Within r²SCAN, AlAg (space group R-3m, No. 166) is found to have a density of 6.817 g/cm³, a mean distance to the nearest neighbour of 2.791 Å, a lattice constant a of 2.920 Å, a lattice constant c of 13.34 Å and a mean distance from the Ag site to its 6 nearest neighbours of 2.791 Å.
Ti2WHfO8 (space group C222, No. 21) ((001) in-plane biaxial strain of +3%) was studied in GGA-PBEsol, where its longest distance from Ti to its first shell of neighbours equals 2.041 Å and its strain normal to the (001) plane equals -3.756 %.